DFT-HSE06 gives Cs₂K₂BeAs₂ (cesium potassium beryllium arsenide) in #166 a formation energy per atom of -0.5 eV per atom.

AM05 gives the Mg-Sc-Pd compound Mg₂ScPd₃ in #123 (-1.5% uniaxial strain along [110]) a volume of 16 A^3/atom.

DFT-HSE06 gives LaCu2BiO2Se2 in P4mm a unit-cell parameter a of 3.994 Å, a length of lattice vector c of 8.916 Å, a ρ of 7.764 g/cc, an average nearest-neighbor distance of 2.414 Å, a shortest O–neighbor distance in the first coordination shell of 2.303 Å and a largest O–ligand distance in the first coordination shell of 2.391 Å.

DFT-r2SCAN gives TaNb₅S₆ (tantalum niobium sulfide) in #162 (+1% biaxial strain in the (0001) plane) a DOS within ~0.4 eV of EF of 0.599 states/eV per atom, a strain energy Es of 2.599 meV atom⁻¹ and an avg. in-plane stress (+ = tension) of 2.899 GPa.